Calculated properties

We ran r²SCAN on CuZr2Sc in P4mm, no. 99 and found that its shear modulus is 44.2 GPa, its Young's modulus (Y) is 114 GPa, its Poisson's ratio (μ) is 0.29, its mass per unit volume is 5.92 g cm⁻³, its hydrostatic bulk modulus is 89.0 GPa and its universal anisotropic index is 0.45.
We ran r²SCAN on NiSbF in Pmn2_1, no. 31 and found that its shear modulus is 25.6 GPa, its Young's modulus (Y) is 67.0 GPa, its Poisson's ratio (μ) is 0.31, its mass per unit volume is 6.53 g cm⁻³, its hydrostatic bulk modulus is 57.2 GPa and its universal anisotropic index is 0.77.
When Mn3Zr2Si4 in P2_1/c, no. 14 is calculated with r²SCAN, the shear modulus is 84.9 GPa, the Young's modulus (Y) is 206 GPa, the Poisson's ratio (μ) is 0.21, the mass per unit volume is 5.73 g cm⁻³, the hydrostatic bulk modulus is 118 GPa and the universal anisotropic index is 0.58.
When FeCo2AuN in P4/mmm is calculated with r²SCAN, the shear modulus is 85.4 GPa, the Young's modulus (Y) is 225 GPa, the Poisson's ratio (μ) is 0.32, the mass per unit volume is 11.2 g cm⁻³, the hydrostatic bulk modulus is 205 GPa and the universal anisotropic index is 0.19.
We ran r²SCAN on Sc3Ti5N8 in R-3m and found that its shear modulus is 195 GPa, its Young's modulus (Y) is 469 GPa, its Poisson's ratio (μ) is 0.20, its mass per unit volume is 5.01 g cm⁻³, its hydrostatic bulk modulus is 264 GPa and its universal anisotropic index is 0.01.
When Sn4SrBa3O12 in Pmmm, no. 47 is calculated with r²SCAN, the shear modulus is 99.5 GPa, the Young's modulus (Y) is 247 GPa, the Poisson's ratio (μ) is 0.24, the mass per unit volume is 6.96 g cm⁻³, the hydrostatic bulk modulus is 161 GPa and the universal anisotropic index is 0.00.
We ran r²SCAN on GaNi3Sc2 in P6_3/mmc, no. 194 and found that its shear modulus is 67.5 GPa, its Young's modulus (Y) is 175 GPa, its Poisson's ratio (μ) is 0.29, its mass per unit volume is 6.57 g cm⁻³, its hydrostatic bulk modulus is 142 GPa and its universal anisotropic index is 0.68.
When EuKP4O12 in P2_1/c, no. 14 is calculated with r²SCAN, the shear modulus is 32.4 GPa, the Young's modulus (Y) is 81.7 GPa, the Poisson's ratio (μ) is 0.26, the mass per unit volume is 3.45 g cm⁻³, the hydrostatic bulk modulus is 54.9 GPa and the universal anisotropic index is 0.82.